At the GGA-PBE level, Fe2Co21B6 [Fm-3m] shows a lattice parameter a of 10.41 Å, a density of 8.320 g/cm^3 and an average nearest-neighbor distance of 2.108 Å.